Calculated properties

LaYAl2O6 (I-42m), at 1.5 GPa / r2SCAN / volume per atom: 10.4 Å3/atom
zirconium(IV) selenide (P3̄m1, #164) / PBE+D3(BJ) (remark: without LO-TO splitting) / highest Γ-point phonon frequency: 250 cm-1
GeZrO₄ (Pmmn, #59) / PBE / harmonic average of the effective mass of holes over crystal directions: 1.709 m_e
LiFeP (P4/nmm, #129) / BLYP / volume per atom: 14.0 Å3/atom
Cu₃Se₂ (P4mm, #99) / PET-OMAD-S (machine-learned potential) / heat of formation: -0.10 eV/atom [lab value: Cu3Se2 (P-421m): formation enthalpy = -96.8 kJ/mol (298.15 K, mean of direct synthesis calorimetry and electrochemical cell results)]
α-germanium(II) telluride / LDA / relative energy (rocksalt phase = 0): -8.87 meV per atom
PbHgSeTe (R3m), at 2 GPa / LDA / DOS near EF (about ±0.2 eV): 0.299 states/eV per atom / average electron speed at the Fermi level: 6.590 10⁵ m/s
MoFeGa (I4mm, #107) / PET-OMat-S (machine-learned potential) (remark: without LO-TO splitting) / highest Γ-point phonon frequency: 256 cm-1